Calculated properties

## cubic K₃ReH₆ (space group Fm3̄m)
r2SCAN meta-GGA results
magnetic moment per atom: 0.00 μ_B/atom

## tetragonal Re₄RuAl₂ (space group I4/mmm)
r2SCAN meta-GGA results
magnetic moment per atom: 0.00 μ_B/atom

## orthorhombic Hf₃PdH₂ (space group Pmmm)
r2SCAN meta-GGA results
magnetic moment per atom: 0.00 μ_B/atom

## orthorhombic BaTe₂O₅ (space group P2₁2₁2₁)
r2SCAN meta-GGA results
magnetic moment per atom: 0.00 μ_B/atom

## Sr3Sc2O5I2 (space group Cmcm)
r2SCAN+rVV10 results
magnetic moment per atom: 0.00 μ_B/atom

## Cu3NbSe3S (space group R3m)
r2SCAN+rVV10 results
magnetic moment per atom: 0.00 μ_B/atom

## rhombohedral Zr₂AsPo₂ (space group R3̄m)
r2SCAN+rVV10 results
magnetic moment per atom: 0.00 μ_B/atom

## tetragonal YSnAs₂ (space group P4/mmm)
r2SCAN+rVV10 results
magnetic moment per atom: 0.00 μ_B/atom

## monoclinic BaIBr₂ (space group C2/m)
r2SCAN+rVV10 results
magnetic moment per atom: 0.00 μ_B/atom

## orthorhombic lithium sulfocyanate (space group Amm2)
r2SCAN+rVV10 results
magnetic moment per atom: 0.00 μ_B/atom

## cubic copper monobromide (space group Fm3̄m)
r2SCAN meta-GGA results
magnetic moment per atom: 0.00 μ_B/atom

## hexagonal La₂Ga₂Br (space group P6₃/mmc)
r2SCAN+rVV10 results
magnetic moment per atom: 0.00 μ_B/atom